Computed values

Compound  Space group  System  Method  Remark  Result
Ru(0001), with a full layer of H in fcc hollows  -  N atom (in a molecule with no bond to the surface; bonded to N and C) of intact adsorbed benzotriazole, coverage 0.99 per nm²  r2SCAN ΔSCF on r2SCAN+rVV10 geometries  not checked against measurements; a charge-transfer final state, so the main line may lie higher  core-level N 1s binding-energy shift (relative to N bonded to N and C in gaseous benzotriazole, after adding the adsorbate-free surface's work function) -1.41 eV; final-state (screening) part of the N 1s shift (relative to N bonded to N and C in gaseous benzotriazole, after adding the adsorbate-free surface's work function) -1.86 eV
aqueous cleavage of the Si-Cl bond of Si(SiH3)3-Cl (a cluster model of silicon after a halogen's etch) by water (helped by F⁻)  -  3 extra explicit H2O, [etchant] = 1 M, direct route, no adduct  ωB97M-V/SMD//B3LYP-D4  this method missed its lab check; another of the molecules may react from a side branch more easily; rough, as its top isn't a saddle  maximum Gibbs energy rise from the reactants or any minimum to a later transition state at 25 °C 36.2 kJ mol⁻¹; log10 of the pseudo-first-order Eyring rate constant per bond in s⁻¹ at 25 °C and 1 mol/L etchant 6.5
Al7BN8  Cm, #8  Ba dopant on an Al site (Ba_Al), ordered alloy, 4b site with 4 N nearest neighbors at an average distance of 1.90 Å, under the growth conditions most favorable for the defect, Δμ_Ba = -1.12 eV and Δμ_Al = -2.23 eV relative to the elemental phases  r2SCAN with HSE06 band edges + a polaron self-interaction correction  a lower state may be missing; the host itself is unstable; the chemical potentials are unsure; not converged with the cell's size; not checked against measurements  defect formation energy of the 0 charge state for EF at the valence band edge 5.36 eV
reactant complex of the gas-phase oxidative addition Ru(acac)2(CO) + HI → RuH(acac)2I(CO)  -  singlet; acac: acetylacetonate  r2SCAN-D4//ωB97X-D3(BJ)  not checked against measurements  relative enthalpy ΔH at 298 K (isolated reactants taken as zero) -53.6 kJ mol⁻¹
product complex of the gas-phase ligand exchange Zr(N(CH3)2)4 + Si2H6 → ZrH(N(CH3)2)3 + CH3N(CH3)SiH2SiH3  -  S = 0  ωB97M-V//ωB97X-D3(BJ)  not checked against measurements  relative enthalpy ΔH at 298 K (isolated reactants taken as zero) -4.5 kJ mol⁻¹
Al(CH3)2 adsorbed on Al-terminated Al3Ta(110) precovered with 5.7 I per nm²  -  1.4 nm² cell  rev-vdW-DF2  an adsorbed state may be short-lived  length of the Al–C bond in the adsorbed state 1.96 Å; length of the C–H bond in the adsorbed state 1.10 Å
the aqueous cleavage of the Si-N bond of Si(NHSiH3)(NH2)2-NHSiH3 (a cluster model of silicon nitride) by H3PO4 with H3O⁺  -  3 further explicit waters, etchant at 1 mol/L, its parts already together, associative path  LC-ωPBE-D3(BJ)/SMD//B3LYP-D4  this method missed its lab check  relative Gibbs energy of the pre-reactive complex (25 °C, separated reactants as zero) -30.7 kJ mol⁻¹; G_rel of the 1st TS (forming Si–O bond, 25 °C, zero at separated reactants) -16.7 kJ mol⁻¹; Gibbs free energy of the first intermediate (adduct) relative to the separated reactants at 25 °C -90.1 kJ mol⁻¹; relative free energy of the second transition structure (H transfer) at 25 °C, with the sum of the isolated reactants set to zero -66.2 kJ mol⁻¹; ΔG(separated reactants → adduct Int2) at 25 °C -78.5 kJ mol⁻¹; relative Gibbs energy of the third transition state (hydrogen transfer, 25 °C, separated reactants = 0) -58.0 kJ mol⁻¹
otherwise H-passivated Ge(001)-2×1 surface  -  reaction SiCl3* + H* → SiCl2* + HCl(g) (elimination from an adsorbed fragment; the group's Cl leaves with the other site's H, and its Si atom bonds to that site) at the two atoms of one dimer (Ge-SiCl3 and Ge-H), 2.56 nm² supercell  ωB97M-V//r2SCAN+rVV10 with a CCSD(T) cluster correction  not checked against measurements  reaction energy to the separated products 2.21 eV; energy change of reaction up to the adsorbed products 1.95 eV; desorption energy E_des (gaseous product) 0.26 eV